Compound & Functional & Remark & Result \\
\hline
low-density amorphous InGaZnO$_{4}$ (mass density 4.75 g/cm³) containing an H_i defect & hybrid DFT (HSE06) & a learned potential made the glass; not checked against measurements & σ$_{sites}$ of the minimum single-hop proton hopping barrier to another O, q = +1 0.27 eV \\
V_O+H complex in a-InZnO with In:Zn = 1:5 & DD-PBE0 & a learned potential made the glass; not checked against measurements; in r2SCAN it would probably ionise first at some sites & standard deviation across sites of the minimum activation energy for a single hop of H from a metal to a hydroxyl, in the +1 charge state 0.24 eV \\